Simulation summary

SrZn2 (P6/mmm, hexagonal), indium substituting for zinc (In_Zn), 1 in 24
functional: GGA-PBEsol
substitution energy: -0.30 eV

Sn2BO3Br (P321, trigonal)
functional: DFT-LDA
theoretical E_gap: 2.44 eV

NiAl5, (110)-cut slab, about 8 Å thick, with Ti for the outermost Al
functional: r²SCAN
electronic DOS in a window of about ±0.2 eV centered on the Fermi energy: 0.625 states/eV per atom
spin polarization around the Fermi energy: 3.92 %
largest single-site spin moment (m_max): 0.576 Bohr magnetons

Au2Cu3 (R-3m), (0001) surface, 10.7 Å film
functional: r2SCAN+rVV10
electronic DOS in a window of about ±0.2 eV centered on the Fermi energy: 0.267 states/eV per atom

Pb6S5Te (P2/m, monoclinic)
functional: GGA-PBEsol
bulk elastic modulus: 57 GPa

La2PtPd3Al4 (P-4m2, tetragonal), nickel substituting for aluminum (Ni_Al) (site 2 of 3), 1 in 16
functional: r2SCAN-L
electronic DOS in a window of about ±0.4 eV centered on the Fermi energy: 0.716 states/eV per atom

Mg2ScZn (P4mm, tetragonal)
functional: HSE
electronic DOS in a window of about ±0.2 eV centered on the Fermi energy: 0.487 states/eV per atom
mean Fermi velocity ⟨vF⟩: 5.832 10⁵ m/s

Hf3TiPd2 (P4mm), (110) surface, 6.8 Å film
functional: r²SCAN
theoretical E_gap: 0.00 eV